hydroxyl-terminated monoclinic HfO<sub>2</sub>(-111) with 2.3 terminal and 2.3 bridged OH per nm², band of the rock of CH3 bonded to Si (mixed with the antisymmetric Si-C stretch of CH3 bonded to Si; the 2nd highest in wavenumber of 3 such; 2 modes per cell) at the reacting site after the step O-H* + SiMe3(NMe2) → O-SiMe3* + HNMe2, 1.3 nm² per periodic cell | r²SCAN+rVV10 (remark: such values missed their lab check in r2SCAN+rVV10; the product may have lower forms) | lower end of the band's harmonic frequency range 745 cm⁻¹ | ω<sub>harm</sub> (highest mode of the band) 754 cm⁻¹
amorphous In-Ga-Zn oxide (In:Ga:Zn = 1:4:1), O atom (bonded to 2 Ga and 1 Zn at 1.85 to 1.94 Å), defect-free, quenched sample 2 | DFT (r2SCAN) (remark: such values missed their lab check; a learned potential made the glass) | NQCC C_Q for ¹⁷O 4.22 MHz | quadrupolar asymmetry 0.50
bare Cu(111) slab, full inhibitor layer of chlorotrimethylsilane (bound by SiMe3Cl → SiC3H9* + Cl*), 1.48 nm² surface unit cell, packing density 2.0 molecules/nm² | r²SCAN+rVV10 (remark: this method missed its lab check on layers' densities and losses; this layer may not form) | reaction energy per molecule, averaged over the layer -1.12 eV | re-adsorption reaction energy of the least strongly bound molecule -1.22 eV
low-density amorphous InGaZnO<sub>4</sub> (5.24 g/cm³), O atom (bonded to 1 In and 2 Ga; 2.95 Å from the defect) at interstitial H (charge +1; as a hydroxyl; nearest metals Ga at 2.4 Å, Zn at 2.4 Å, In at 3.1 Å, Ga at 3.3 Å and Ga at 3.3 Å) | HSE06 on r²SCAN geometries (remark: such values missed their lab check; a learned potential made the glass) | NQCC C_Q for ¹⁷O 4.86 MHz